DFT results

Calculations on neutral antisite Tl on the Bi sublattice (TlBi) (site 2 of 3) in Cs4TlBi3 (Pmm2) (supercell of 32 atoms) with r²SCAN yield a density of electronic states g(E) within roughly 0.4 eV on either side of the Fermi level of 0.416 states/eV per atom. With PET-OMat-S (machine-learned potential), we obtain for Ge-site Rh (RhGe) (4-fold site) in gamma-germanium nitride (site fraction 1/12) a substitution energy E_sub of 3.1 eV. Calculations on the (11-20) surface plane of IrCo4Ni3 (P3m1) (slab thickness = 3.8 Å) with HSE (remark: doubtful: it includes the strain energy of another functional's geometry) yield a γ_surf of 2.1 J m⁻². Calculations on the (11-20) surface plane of La2Pt3PdSn2 (P3m1) (slab thickness = 11.5 Å) with MACE-MPA-0 (machine-learned potential) yield a γ_surf of 0.9 J m⁻². Calculations on the (010) surface of Mg2ZrIr3 (Cmmm) (6.7 Å film) with HSE yield a work function Φ of 4.5 eV. With DFT-LDA, we obtain for N-site C (CN) in Sr3IrN3 (P63/m) (site fraction 1/12) (remark: doubtful: it includes the strain energy of another functional's geometry) a substitution energy E_sub of 2.2 eV. Calculations on YIrSi3 (I4mm) with r2SCAN+SOC yield a density of electronic states g(E) within roughly 0.2 eV on either side of the Fermi level of 0.252 states/eV per atom. Calculations on Fe2Co2Pd4As3P (Fmm2) with r²SCAN yield a density of 9.336 g/cm^3, a mean nearest-neighbor separation of 2.280 angstrom, a cell parameter a of 7.327 angstrom, a cell parameter along the b axis of 7.377 angstrom, a unit cell dimension c of 11.99 angstrom and a mean nearest-neighbour (NN) distance of phosphorus for a coordination number of 5 of 2.207 angstrom.